First-principles data

rhombohedral CrSiS3 (No. 148)
functional: r2SCAN+rVV10
net spin moment: 0.00 Bohr magnetons per atom

Sr8HgBi5 (I-4)
functional: r2SCAN+rVV10
net spin moment: 0.07 Bohr magnetons per atom